First-principles data

mBEEF predicts that monoclinic Y2Se3 in #15 (remark: doubtful) has a me* of 0.43 m_e.

rev-vdW-DF2 gives a two-dimensional crystal of orthorhombic LiSnBr3 in #36 (2 layers thick) a me* of 0.55 m_e.

vdW-DF3-opt1 gives monoclinic Sr4SSe3 in #13 (remark: doubtful) a me* of 0.40 m_e.

r2SCAN+D3(BJ) predicts that triclinic H2AlCl5 in #1 has a me* of 0.51 m_e.

rVV10 gives a two-dimensional crystal of rhombohedral ZrS2 in #166 (1-layer) a me* of 0.52 m_e.

DFT-PBEsol gives triclinic Sc3AuO6 in #2 a me* of 1.71 m_e.

DFT-PBEsol gives orthorhombic GeC in #36 (remark: doubtful) a me* of 0.39 m_e.

DFT-HSE06 gives trigonal PbVAsO6 in #149 (remark: doubtful) a me* of 1.26 m_e.

DFT-r2SCAN gives monoclinic In5P2As3 in #5 a me* of 0.03 m_e.

PBEsol+D3(BJ) gives rhombohedral BaBi2B2O7 in #155 a me* of 0.54 m_e.

DFT-PBEsol gives SrCa2N2 in P-3m1 a me* of 0.26 m_e.

DFT-PBEsol gives orthorhombic Cu2SiSe2S in #36 a me* of 0.13 m_e.